First-principles data

transition-state theory on rev-vdW-DF2//r²SCAN+rVV10 gives the reaction [CH3O3S]* + Hf(NMe2)4 → NMe2* + [CH3O3S]Hf(NMe2)3 (Hf(NMe2)4 = tetrakis(dimethylamido)hafnium) at a full inhibitor layer of methanesulfonic acid (bound by MeSO3H + OH* → CH3SO3* + H2O; 3.4 per nm²), less one molecule per cell, on amorphous SiO2 with 4.1 OH/nm² (surface cell area 1.45 nm², p = 10 Pa) (remark: not checked against measurements; a higher saddle may lie on the way; an unconfirmed saddle; one patch of a glass that a learned potential made; the separated products may be too high; the slab has a lower form; with estimated vibrations) a log10(r_net / s⁻¹) per site at 150 °C, competing reactions neglected of -2.2, a log10(r_net / s⁻¹) per site at 250 °C, competing reactions neglected of -2.6 and a log10(r_net / s⁻¹) per site at 350 °C, competing reactions neglected of -2.9.
transition-state theory on optB88-vdW//r²SCAN+rVV10 predicts that the reaction [C6H5S]* + HfCp(NMe2)3 → NMe2* + [C6H5S]Hf(C5H5)(NMe2)2 (HfCp(NMe2)3 = (cyclopentadienyl)tris(dimethylamido)hafnium) at a full inhibitor layer of benzenethiol (bound by PhSH → C6H5S* + ½ H2; 5.4 per nm²), less one molecule per cell, on bare copper(111) (surface cell area 1.48 nm², p = 10 Pa) (remark: not checked against measurements; a higher saddle may lie on the way; a surface atom is drawn up, over an unknown barrier; an inhibitor lifts off the surface, over an unknown barrier; from a constrained structure, not a true saddle; the separated products may be too high; with estimated vibrations) has a log10(r_net / s⁻¹) per site at 150 °C, competing reactions neglected of -26.5, a log10(r_net / s⁻¹) per site at 250 °C, competing reactions neglected of -21.5 and a log10(r_net / s⁻¹) per site at 350 °C, competing reactions neglected of -17.7.
transition-state theory on r²SCAN+rVV10 gives the reaction Ru(tmm)(CO)3 → C7H5O3Ru* + H* (by C-H scission; Ru(tmm)(CO)3 = tricarbonyl(trimethylenemethane)ruthenium) at a full inhibitor layer of butylphosphonic acid (bound by BuPO3H2 → PC4H10O3* + ½ H2; 5.4 per nm²) on bare tungsten(110) (surface cell area 1.48 nm², p = 10 Pa) (remark: not checked against measurements; from a constrained structure, not a true saddle; the final products' energy is unknown; the inhibitors move aside, over an unknown barrier; with estimated vibrations) a log10(r_net / s⁻¹) per site at 150 °C, competing reactions neglected of -53.8, a log10(r_net / s⁻¹) per site at 250 °C, competing reactions neglected of -44.2 and a log10(r_net / s⁻¹) per site at 350 °C, competing reactions neglected of -37.6.
transition-state theory on optB88-vdW//r²SCAN+rVV10 gives the reaction [C5H7O2]* + Ru(EtCp)(dmpd) → dmpd* + [C5H7O2]Ru(EtCp) (Ru(EtCp)(dmpd) = (2,4-dimethylpentadienyl)(ethylcyclopentadienyl)ruthenium) at a full inhibitor layer of acetylacetone (enol) (bound by Hacac + NH2* → C5H7O2* + NH3; 3.4 per nm²), less one molecule per cell, on amorphous Si3N4 with 4.3 NH2 and 4.3 NH per 100 Å² of surface (surface cell area 1.16 nm², p = 10 Pa) (remark: not checked against measurements; crowded by its periodic images; from a constrained structure, not a true saddle; its edge-sharing tetrahedra may be unusually reactive; one patch of a glass that a learned potential made; the final products' energy is unknown; the slab has a lower form; with estimated vibrations) a log10(r_net / s⁻¹) per site at 150 °C, competing reactions neglected of -71.9, a log10(r_net / s⁻¹) per site at 250 °C, competing reactions neglected of -58.3 and a log10(r_net / s⁻¹) per site at 350 °C, competing reactions neglected of -49.0.
transition-state theory on optB88-vdW//r²SCAN+rVV10 gives the reaction O-H* + Hf(NMe2)4 → O-Hf(NMe2)3* + HNMe2 (Hf(NMe2)4 = tetrakis(dimethylamido)hafnium) at a full inhibitor layer of ethanol (bound by EtOH + OH* → C2H5O* + H2O; 5.9 per nm²), less one molecule per cell, on amorphous HfO2 with 6.7 OH/nm² (surface cell area 1.19 nm², p = 10 Pa) (remark: not checked against measurements; an unconfirmed saddle; one patch of a glass that a learned potential made; the separated products may be too high; with estimated vibrations) a log10(r_net / s⁻¹) per site at 150 °C, competing reactions neglected of -5.4, a log10(r_net / s⁻¹) per site at 250 °C, competing reactions neglected of -5.4 and a log10(r_net / s⁻¹) per site at 350 °C, competing reactions neglected of -5.7.
transition-state theory on r²SCAN+rVV10 predicts that the reaction [CH3S]* + Mo(CO)6 → [CH3S]Mo(CO)5* + CO at a full inhibitor layer of methanethiol (bound by MeSH → CH3S* + ½ H2; 7.8 per nm²), less one molecule per cell, on bare molybdenum(110) (surface cell area 1.54 nm², p = 10 Pa) (remark: not checked against measurements; an upper limit; assumes that the by-product leaves freely; from a constrained structure, not a true saddle; the final products' energy is unknown; the top may be a constrained point on the way into the layer; with estimated vibrations) has a log10(r_net / s⁻¹) per site at 150 °C, competing reactions neglected of -9.6, a log10(r_net / s⁻¹) per site at 250 °C, competing reactions neglected of -8.5 and a log10(r_net / s⁻¹) per site at 350 °C, competing reactions neglected of -7.7.
transition-state theory on ωB97M-V//r²SCAN+rVV10 gives the reaction O-H* + Si3H8 → O-SiH(SiH3)2* + H2 on amorphous Si2N2O substrate exposing 1.7 NH2, 3.4 OH and 3.4 NH sites per square nanometer (surface cell area 1.18 nm², p = 10 Pa) (remark: r2SCAN+rVV10 missed its lab check on sticking probabilities; its edge-sharing tetrahedra may be unusually reactive; one patch of a glass that a learned potential made; the slab has a lower form) a log10(r_net / s⁻¹) per site at 150 °C, competing reactions neglected of -11.1, a log10(r_net / s⁻¹) per site at 250 °C, competing reactions neglected of -9.1, a log10(r_net / s⁻¹) per site at 350 °C, competing reactions neglected of -7.7 and a log10(r_net / s⁻¹) per site at 450 °C, competing reactions neglected of -6.7.
transition-state theory on ωB97M-V//r²SCAN+rVV10 predicts that the reaction OH* + CF3COOH → O2CCF3* + H2O on amorphous Al2O3 with 7.2 OH per nm² (1.11 nm² cell, gas at 10 Pa) (remark: r2SCAN+rVV10 missed its lab check on sticking probabilities; no saddle was found; one patch of a glass that a learned potential made; the slab has a lower form; with estimated vibrations) has a log10(r_net / s⁻¹) per site at 150 °C, competing reactions neglected of 2.4, a log10(r_net / s⁻¹) per site at 250 °C, competing reactions neglected of 2.3, a log10(r_net / s⁻¹) per site at 350 °C, competing reactions neglected of 2.2 and a log10(r_net / s⁻¹) per site at 450 °C, competing reactions neglected of 2.1.
transition-state theory on optB88-vdW//r²SCAN+rVV10 gives the reaction MoCl5 → MoCl4* + Cl* at a full inhibitor layer of acetylacetone (enol) (bound by Hacac → C5H7O2* + ½ H2; 3.4 per nm²) on bare TiN(100) slab (surface cell area 1.78 nm², p = 10 Pa) (remark: not checked against measurements; a product has no bond to the surface, and might desorb; each molecule is taken to wait as the bound ion; the adsorbed precursor is ionized, so this holds only at about one per cell; the product can fall back, so it assumes a further step that takes 1 s; with estimated vibrations) a log10(r_net / s⁻¹) per site at 250 °C, competing reactions neglected of -5.3, a log10(r_net / s⁻¹) per site at 400 °C, competing reactions neglected of -4.5 and a log10(r_net / s⁻¹) per site at 550 °C, competing reactions neglected of -4.7.
transition-state theory on r²SCAN+rVV10 gives the reaction Hf(NMe2)4 → Hf(NMe2)3* + NMe2* (Hf(NMe2)4 = tetrakis(dimethylamido)hafnium) at a full inhibitor layer of ethanol (bound by EtOH + OH* → C2H5O* + H2O; 5.6 per nm²) on Cu2O(100) with 5.6 bridging OH per nm² (a model of copper's native oxide) (1.43 nm² cell, gas at 10 Pa) (remark: not checked against measurements; a surface atom is drawn up, over an unknown barrier; from a constrained structure, not a true saddle; the final products' energy is unknown; with estimated vibrations) a log10(r_net / s⁻¹) per site at 150 °C, competing reactions neglected of -48.3, a log10(r_net / s⁻¹) per site at 250 °C, competing reactions neglected of -40.1 and a log10(r_net / s⁻¹) per site at 350 °C, competing reactions neglected of -34.5.
transition-state theory on ωB97M-V//r²SCAN+rVV10 gives the reaction O-H* + Hf(NMe2)4 → O-Hf(NMe2)3* + HNMe2 (Hf(NMe2)4 = tetrakis(dimethylamido)hafnium) at a full inhibitor layer of (dimethylamino)trimethylsilane (bound by SiMe3(NMe2) + H* → SiC3H9* + C2H7N; 3.0 per nm²) on hydroxylated monoclinic ZrO2(-111), with 4.5 bridging OH per nm² (1.33 nm² cell, gas at 10 Pa) (remark: not checked against measurements; from a constrained structure, not a true saddle; the final products' energy is unknown; with estimated vibrations) a log10(r_net / s⁻¹) per site at 150 °C, competing reactions neglected of -44.9, a log10(r_net / s⁻¹) per site at 250 °C, competing reactions neglected of -37.9 and a log10(r_net / s⁻¹) per site at 350 °C, competing reactions neglected of -33.1.
transition-state theory on r²SCAN+rVV10 predicts that the reaction Ru(C6H6)(chd) → Ru(chd)* + C6H6* (Ru(C6H6)(chd) = (benzene)(1,3-cyclohexadiene)ruthenium) at a full inhibitor layer of aniline (bound by aniline → C6H6N* + ½ H2; 1.9 per nm²) on bare Ru(0001) (1.57 nm² cell, gas at 10 Pa) (remark: not checked against measurements; a spectator ligand has slipped on or left its metal; from a constrained structure, not a true saddle; the inhibitors move aside, over an unknown barrier; the product can fall back, so it assumes a further step that takes 1 s; the top may be a constrained point on the way into the layer; with estimated vibrations) has a log10(r_net / s⁻¹) per site at 150 °C, competing reactions neglected of -3.3, a log10(r_net / s⁻¹) per site at 250 °C, competing reactions neglected of -3.7 and a log10(r_net / s⁻¹) per site at 350 °C, competing reactions neglected of -5.3.
transition-state theory on HSE06-D3(BJ)//r²SCAN+rVV10 predicts that the reaction O-H* + Hf(NMe2)4 → O-Hf(NMe2)3* + HNMe2 (with further changes of bonds; Hf(NMe2)4 = tetrakis(dimethylamido)hafnium) on native oxide of tungsten, modeled as amorphous WO3 with 4.1 OH per nm² (surface cell area 1.46 nm², p = 10 Pa) (remark: r2SCAN+rVV10 missed its lab check on sticking probabilities; an upper limit; from a constrained structure, not a true saddle; includes a surface proton's move; one patch of a glass that a learned potential made; other bonds change too; with estimated vibrations) has a log10(r_net / s⁻¹) per site at 150 °C, competing reactions neglected of 4.1, a log10(r_net / s⁻¹) per site at 250 °C, competing reactions neglected of 3.5, a log10(r_net / s⁻¹) per site at 350 °C, competing reactions neglected of 2.2 and a log10(r_net / s⁻¹) per site at 450 °C, competing reactions neglected of 1.1.